DFT results

| Formula | System | Method | Remark | Result |
|---|---|---|---|---|
| gaseous GeMe3(OCH2CF3) | name: trimethyl(2,2,2-trifluoroethoxy)germane | ωB97X-D3(BJ) | - | germanium–carbon distance (centre to ligand) 1.945 Å; Ge–O separation 1.813 Å; smallest C–Ge–C valence angle 112 deg; max. bond angle C-Ge-C 113 deg; minimum C-Ge-O angle 103 deg; largest ∠C–Ge–O 109 deg |
| gaseous GeMe⁺ | singlet, cation of: methylgermanium | ωB97X-D3(BJ) | - | Ge–C separation 1.905 Å |
| gaseous Ge(CH2tBu)Cl3⁺ | doublet, cation of: trichloro(neopentyl)germane | ωB97X-D3(BJ) | the ion is at best metastable | germanium–carbon distance (centre to ligand) 2.130 Å; germanium–chlorine distance (centre to ligand) 2.086 Å; minimum C-Ge-Cl angle 100 deg; largest ∠C–Ge–Cl 111 deg; angle subtended at Ge by two Cl atoms 113 deg |
| gaseous GeMeCl⁺ | doublet, cation of: chloro(methyl)germanium | ωB97X-D3(BJ) | - | Ge–C separation 1.973 Å; Ge–Cl separation 2.068 Å; C–Ge–Cl valence angle 115 deg |
| gaseous GeMe2I⁻ | singlet, anion of: iododimethylgermanium | ωB97X-D3(BJ) | - | germanium–carbon distance (centre to ligand) 2.025 Å; Ge–I separation 2.720 Å; angle subtended at Ge by two C atoms 95 deg; C–Ge–I valence angle 94 deg |
| gaseous Ge(tBu)Cl3⁺ | doublet, cation of: (tert-butyl)trichlorogermane | ωB97X-D3(BJ) | - | germanium–carbon distance (centre to ligand) 2.289 Å; germanium–chlorine distance (centre to ligand) 2.083 Å; C–Ge–Cl valence angle 104 deg; angle subtended at Ge by two Cl atoms 114 deg |
| gaseous GeMe3(hmds) | hmds: bis(trimethylsilyl)amido | PBE0-D3(BJ) | - | d(Ge-C), centre to ligand 1.951 Å; d(Ge-N), centre to ligand 1.870 Å; intrinsic atomic orbital (IAO) charge of the central Ge atom 1.10 e; net Bader charge on the Ge center 1.75 e |
| gaseous GeMeCl3 | name: trichloro(methyl)germane | ωB97X-D3(BJ) | - | Ge–C separation 1.922 Å; germanium–chlorine distance (centre to ligand) 2.128 Å; C–Ge–Cl valence angle 112 deg; angle subtended at Ge by two Cl atoms 107 deg |
| gaseous Ge(vinyl)⁻ | triplet, anion of: vinylgermanium | ωB97X-D3(BJ) | - | germanium–carbon distance (centre to ligand) 1.991 Å |
| gaseous GeMe3Et | name: ethyltrimethylgermane | ωB97X-D3(BJ) | - | germanium–carbon distance (centre to ligand) 1.959 Å; smallest C–Ge–C valence angle 109 deg; max. bond angle C-Ge-C 110 deg |
| gaseous GeMe3(OiPr)⁺ | doublet, cation of: isopropoxytrimethylgermane | ωB97X-D3(BJ) | - | germanium–carbon distance (centre to ligand) 1.925 Å; Ge–O separation 1.969 Å; angle subtended at Ge by two C atoms 117 deg; minimum C-Ge-O angle 98 deg; largest ∠C–Ge–O 105 deg |
| gaseous GeEtCl3⁻ | doublet, anion of: trichloro(ethyl)germane | ωB97X-D3(BJ) | - | germanium–carbon distance (centre to ligand) 1.972 Å; minimum Ge–Cl distance between central atom and ligand 2.233 Å; longest Ge–Cl distance from the central atom to a ligand 2.392 Å; minimum C-Ge-Cl angle 96 deg; largest ∠C–Ge–Cl 101 deg; smallest Cl–Ge–Cl valence angle 102 deg |
| gaseous GeMe3(SiMe3) | - | PBE0-D3(BJ) | - | d(Ge-C), centre to ligand 1.961 Å; d(Ge-Si), centre to ligand 2.382 Å; intrinsic atomic orbital (IAO) charge of the central Ge atom 0.70 e; net Bader charge on the Ge center 1.02 e |
| gaseous Ge(vinyl)2⁺ | doublet, cation of: divinylgermanium | ωB97X-D3(BJ) | - | germanium–carbon distance (centre to ligand) 1.897 Å; angle subtended at Ge by two C atoms 122 deg |
| gaseous GeEtCl2⁻ | singlet, anion of: dichloro(ethyl)germanium | ωB97X-D3(BJ) | - | germanium–carbon distance (centre to ligand) 2.019 Å; germanium–chlorine distance (centre to ligand) 2.324 Å; C–Ge–Cl valence angle 95 deg; angle subtended at Ge by two Cl atoms 98 deg |
| gaseous GeMe(NH2)⁺ | doublet, cation of: amido(methyl)germanium | ωB97X-D3(BJ) | - | Ge–C separation 1.959 Å; Ge–N separation 1.751 Å; C–Ge–N valence angle 117 deg |
| gaseous GeMe2(NH2)2 | - | PBE0-D3(BJ) | - | d(Ge-C), centre to ligand 1.936 Å; d(Ge-N), centre to ligand 1.848 Å; intrinsic atomic orbital (IAO) charge of the central Ge atom 1.22 e; net Bader charge on the Ge center 1.91 e |
| gaseous GeMeCl | name: chloro(methyl)germanium | ωB97X-D3(BJ) | - | Ge–C separation 1.977 Å; Ge–Cl separation 2.192 Å; C–Ge–Cl valence angle 96 deg |
| gaseous GeMeF3⁺ | doublet, cation of: trifluoro(methyl)germane | ωB97X-D3(BJ) | - | Ge–C separation 2.224 Å; germanium–fluorine distance (centre to ligand) 1.674 Å; C–Ge–F valence angle 101 deg; angle subtended at Ge by two F atoms 116 deg |
| gaseous GeMeBr | name: bromo(methyl)germanium | ωB97X-D3(BJ) | - | Ge–C separation 1.978 Å; Ge–Br separation 2.343 Å; Br–Ge–C valence angle 96 deg |
| gaseous GeMe3(SiH3)⁺ | doublet, cation of: trimethyl(silyl)germane | ωB97X-D3(BJ) | - | germanium–carbon distance (centre to ligand) 1.928 Å; Ge–Si separation 2.673 Å; angle subtended at Ge by two C atoms 118 deg; C–Ge–Si valence angle 99 deg |
| gaseous GeMe3(OMe)⁺ | doublet, cation of: methoxytrimethylgermane | ωB97X-D3(BJ) | - | germanium–carbon distance (centre to ligand) 1.923 Å; Ge–O separation 1.999 Å; smallest C–Ge–C valence angle 117 deg; max. bond angle C-Ge-C 118 deg; minimum C-Ge-O angle 97 deg; largest ∠C–Ge–O 104 deg |
| gaseous GeEt2⁻ | doublet, anion of: diethylgermanium | ωB97X-D3(BJ) | - | germanium–carbon distance (centre to ligand) 2.050 Å; angle subtended at Ge by two C atoms 94 deg |
| gaseous GeMe2Cl | name: chlorodimethylgermanium | ωB97X-D3(BJ) | - | germanium–carbon distance (centre to ligand) 1.958 Å; Ge–Cl separation 2.176 Å; angle subtended at Ge by two C atoms 112 deg; C–Ge–Cl valence angle 106 deg |